Calculated properties

Within rev-vdW-DF2//r2SCAN+rVV10, the reaction Ru(PhEt)(Et-chd) → C16H21Ru* + H* (by C-H scission, with further changes of bonds; Ru(PhEt)(Et-chd) = (1-ethyl-1,4-cyclohexadiene)(ethylbenzene)ruthenium) on clean TiSi2(001) with the C54 structure (A = 1.57 nm² per cell) (remark: r2SCAN+rVV10 missed its lab check on barriers; a lower path may exist; crowded by its periodic images; other bonds change too; the adsorbed molecule has a nearly broken bond; the slab has a lower form) is found to have a transition-state energy relative to the adsorbed state of 0.67 eV. The reaction Ru(tmm)(CO)3 → C7H5O3Ru* + H* (by C-H scission; Ru(tmm)(CO)3 = tricarbonyl(trimethylenemethane)ruthenium) on Ru(0001)-(1×1)-H with H in fcc sites (A = 1.01 nm² per cell) was studied in optB88-vdW//r2SCAN+rVV10 (remark: not checked against measurements), where its ΔE_rxn (separated reactants → adsorbed products) equals 1.25 eV. The reaction Hf(MeCp)2Me2 → Hf(MeCp)Me2* + MeCp* (Hf(MeCp)2Me2 = dimethylbis(methylcyclopentadienyl)hafnium) at a full inhibitor layer of acetic acid (bound by AcOH → C2H3O2* + ½ H2; 7.4 per nm²), less one molecule per cell, on clean (110) surface of tungsten (1.48 nm² supercell, gas pressure 10 Pa) was studied in transition-state theory on optB88-vdW//r2SCAN+rVV10 (remark: not checked against measurements; a surface atom is drawn up, over an unknown barrier; from a constrained structure, not a true saddle; its electronic state is in doubt; the final products' energy is unknown; the inhibitors move aside, over an unknown barrier; with estimated vibrations), where its log10 of the net rate per site in s⁻¹ at 150 °C, for this reaction in the absence of competing ones equals -70.2, its log10 of the net rate per site in s⁻¹ at 250 °C, for this reaction in the absence of competing ones equals -57.4 and its log10 of the net rate per site in s⁻¹ at 350 °C, for this reaction in the absence of competing ones equals -48.7. Within transition-state theory on r2SCAN+rVV10, the reaction O-H* + MoCl5 → O-MoCl4* + HCl at a full inhibitor layer of trimethoxy(propyl)silane (bound by Si(nPr)(OMe)3 + H* → SiC5H13O2* + CH4O; 1.6 per nm²) on amorphous Ta2O5 with 4.7 OH per nm² (1.27 nm² cell, gas at 10 Pa) (remark: not checked against measurements; one patch of a glass that a learned potential made; the slab has a lower form; with estimated vibrations) is found to have an Arrhenius activation energy for reaction from the adsorbed state (400 °C) of 1.26 eV, a log₁₀ of the Arrhenius prefactor for the surface reaction starting from the adsorbed state, in s⁻¹, at 400 °C of 13.2, a log10 of the forward rate constant from the adsorbed state (s⁻¹) at 400 °C of 3.8 and a log10 of the reactive sticking coefficient at 400 °C of -5.2. Within r2SCAN+rVV10, the reaction [C4H10O3Si]H* + Hf(NMe2)4 → [C4H10O3Si]Hf(NMe2)3* + HNMe2 (Hf(NMe2)4 = tetrakis(dimethylamido)hafnium) at a full inhibitor layer of butyltrihydroxysilane (bound by Si(nBu)(OH)3 + OH* → SiC4H11O3* + H2O; 4.2 per nm²) on amorphous HfO2 with 6.7×10¹⁴ OH/cm² (A = 1.19 nm² per cell) (remark: one patch of a glass that a learned potential made; the reference layer relaxed to a lower form) is found to have a d_TS(H–N), reacting atoms of 1.06 Å, a d_TS(Hf–O), reacting atoms of 3.29 Å, a d_TS(O–H), reacting atoms of 1.64 Å and a d_TS(Hf–N), reacting atoms of 2.23 Å. The reaction WOCl4 → WOCl3* + Cl* at a full inhibitor layer of butanethiol (bound by BuSH → C4H9S* + ½ H2; 5.6 per nm²), less one molecule per cell, on bare TiN(100) slab (1.78 nm² supercell, gas pressure 10 Pa) was studied in transition-state theory on rev-vdW-DF2//r2SCAN+rVV10 (remark: not checked against measurements; a product has no bond to the surface, and might desorb; other bonds change too; the adsorbed precursor is ionized, so this holds only at about one per cell; the inhibitors move aside, over an unknown barrier; the product can fall back, so it assumes a further step that takes 1 s; the reference layer relaxed to a lower form; the top may be a constrained point on the way into the layer; with estimated vibrations), where its log10 of the net rate per site in s⁻¹ at 250 °C, for this reaction in the absence of competing ones equals -12.6, its log10 of the net rate per site in s⁻¹ at 400 °C, for this reaction in the absence of competing ones equals -12.9 and its log10 of the net rate per site in s⁻¹ at 550 °C, for this reaction in the absence of competing ones equals -13.2. MoCl5 adsorbed on a full inhibitor layer of (dimethylamino)dimethyl(3,3,3-trifluoropropyl)silane (bound by SiMe2(C2H4CF3)(NMe2) + H* → SiC5H10F3* + C2H7N; 2.1 per nm²), less one molecule per cell, on amorphous SiO2 with 4.1×10¹⁴ OH/cm² (A = 1.45 nm² per cell) was studied in r2SCAN+rVV10 (remark: one patch of a glass that a learned potential made; the slab has a lower form), where its closest Cl···H contact, Cl of the molecule to H of the surface equals 2.58 Å, its closest Mo···O contact, Mo of the molecule to O of the surface equals 2.44 Å, its height of the precursor Mo atom above the topmost heavy atom of the undisturbed layer equals -2.8 Å and its adsorbate net charge from Bader analysis equals -0.04 e. Within transition-state theory on r2SCAN+rVV10, the reaction Hf(NMe2)4 → Hf(NMe2)3* + NMe2* (Hf(NMe2)4 = tetrakis(dimethylamido)hafnium) at a full inhibitor layer of butyltrihydroxysilane (bound by Si(nBu)(OH)3 → SiC4H11O3* + ½ H2; 5.4 per nm²), less one molecule per cell, on clean (111) surface of copper (1.48 nm² supercell, gas pressure 10 Pa) (remark: not checked against measurements; a surface atom is drawn up, over an unknown barrier; from a constrained structure, not a true saddle; the final products' energy is unknown; the inhibitors move aside, over an unknown barrier; the reference layer relaxed to a lower form; with estimated vibrations) is found to have a log10 of the net rate per site in s⁻¹ at 150 °C, for this reaction in the absence of competing ones of -49.8, a log10 of the net rate per site in s⁻¹ at 250 °C, for this reaction in the absence of competing ones of -41.3 and a log10 of the net rate per site in s⁻¹ at 350 °C, for this reaction in the absence of competing ones of -35.5. The reaction Ru(tmm)(CO)3 → Ru(tmm)(CO)2* + CO* (Ru(tmm)(CO)3 = tricarbonyl(trimethylenemethane)ruthenium) at a full inhibitor layer of acetylacetone (enol) (bound by Hacac → C5H7O2* + ½ H2; 3.3 per nm²), less one molecule per cell, on bare Mo(110) (1.54 nm² cell, gas at 10 Pa) was studied in transition-state theory on optB88-vdW//r2SCAN+rVV10 (remark: not checked against measurements; from a constrained structure, not a true saddle; the product can fall back, so it assumes a further step that takes 1 s; the top may be a constrained point on the way into the layer; the top may be too high; with estimated vibrations), where its log10 of the net rate per site in s⁻¹ at 150 °C, for this reaction in the absence of competing ones equals -4.4, its log10 of the net rate per site in s⁻¹ at 250 °C, for this reaction in the absence of competing ones equals -5.3 and its log10 of the net rate per site in s⁻¹ at 350 °C, for this reaction in the absence of competing ones equals -6.9. The reaction O-H* + Ru(dmpd)2 → O-Ru(dmpd)* + Hdmpd (Ru(dmpd)2 = bis(2,4-dimethylpentadienyl)ruthenium) on amorphous Al2O3 with 7.2×10¹⁴ OH/cm² (2.22 nm² supercell, gas pressure 10 Pa) was studied in transition-state theory on ωB97M-V//r2SCAN+rVV10 (remark: r2SCAN+rVV10 missed its lab check on sticking probabilities; a lower path may exist; one patch of a glass that a learned potential made; the saddle may be that of another motion; the slab has a lower form), where its Arrhenius activation energy for reaction from the adsorbed state (250 °C) equals 1.32 eV, its log10 of the forward rate constant from the adsorbed state (s⁻¹) at 250 °C equals -0.8, its log10(k_rev/s⁻¹) at 250 °C equals 8.3 and its log10 of the reactive sticking coefficient at 250 °C equals -7.9.